r2SCAN+D3(BJ) gives ReMo2S3Se2Te (Cm, no. 8) (remark: doubtful: the cell and its end members may not have kept one structure) a mixing enthalpy with respect to Cm Mo3S3Se2Te and Cm Re3S3Se2Te of 30.73 meV per atom.